First-principles data

[r2SCAN+rVV10] Bi2AuCa (I4/mmm): electric field gradient Vzz at Au = -2.30 ×10²¹ V/m², asymmetry parameter of the electric field gradient at Au = 0.00, magnitude of the Au quadrupole coupling constant = 30.4 MHz, max. NQR freq. (Au) = 15.2 MHz
[r2SCAN+rVV10] (O2)RhF5 (C2/m): magnetic moment per atom = 0.00 μB per atom
[HSE06 + spin-orbit coupling] Sb4Se3 (R-3m): undoped thermopower S at 300 K with relaxation time inversely proportional to the DOS = 3 μV/K, undoped thermopower S at 600 K with relaxation time inversely proportional to the DOS = -10 μV/K, undoped thermopower S at 900 K with relaxation time inversely proportional to the DOS = -5 μV/K
[r2SCAN + spin-orbit coupling] Al4Ru3Co (I4/mmm): MAE per unit volume = 0.060 MJ/m³, magnetic anisotropy energy (MAE) = 0.038 meV per magnetic atom
[r2SCAN+U] CoNiKF6 (C2): electric field gradient Vzz at K = -1.71 ×10²¹ V/m², asymmetry parameter of the electric field gradient at K = 0.17, magnitude of the K quadrupole coupling constant = 2.49 MHz, max. NQR freq. (K) = 1.25 MHz, electric field gradient Vzz at Ni = 0.80 ×10²¹ V/m², asymmetry parameter of the electric field gradient at Ni = 0.35
[DFT-r2SCAN] Sn4AuCs3 (Pmmn): electric field gradient Vzz at Au = -41.0 ×10²¹ V/m², asymmetry parameter of the electric field gradient at Au = 0.12, magnitude of the Au quadrupole coupling constant = 542 MHz, max. NQR freq. (Au) = 272 MHz
[r2SCAN with HSE06 band edges] barium tetratitanate (Pmmn), Nb atom occupying a Ti lattice site (Nb_Ti), site 4e at 0.25 0.54 0.69: trap level Et − Ev (+/-) = 4.03 eV, trap depth Ec − Et (+/-) = 0.41 eV
[DFT-r2SCAN] NbAu2Zn (P4/mmm), 197Au Mössbauer spectrum: Au Mössbauer ΔEQ = -0.14 mm/s, electric field gradient Vzz at Au = -1.28 ×10²¹ V/m², asymmetry parameter of the electric field gradient at Au = 0.00